{"formula": "V2Al3", "sg": "No. 12", "case": "+2% [001] uniaxial strain", "xc": "PET-OMAD-S (machine-learned potential)", "remark": "without LO-TO splitting", "top zone-centre optical mode [cm^-1]": 354}
{"formula": "TaSi3Ge4", "sg": "R3m", "xc": "DFT (r2SCAN)", "remark": "without LO-TO splitting", "top zone-centre optical mode [cm^-1]": 403}
{"formula": "CsRbTe", "sg": "No. 129", "xc": "PET-MAD-S 1.6 (machine-learned potential)", "remark": "without LO-TO splitting", "top zone-centre optical mode [cm^-1]": 92}
{"formula": "MoPAs", "sg": "No. 36", "case": "(001)-plane biaxial strain: -2.25%, cell clamped out of plane", "xc": "MACE-MPA-0 (machine-learned potential)", "remark": "without LO-TO splitting", "top zone-centre optical mode [cm^-1]": 403}